First-principles data

When Au on Si's site next to interstitial H in diamond cubic Si [Fd-3m] (charge 0, spin 1, about Cs symmetry, nucleus: Si with 3 Si at 2.33 to 2.35 Å and 1 Au at 2.36 Å, 2.36 Å from the atom with the most spin) is calculated with r²SCAN on HSE06 geometries (remark: the ground state is unsure; the isotropic part lacks core polarization), the isotropic ²⁹Si hyperfine coupling a is -11.9 MHz and the axial ²⁹Si hyperfine coupling b (A∥ = a + 2b) is -5.48 MHz.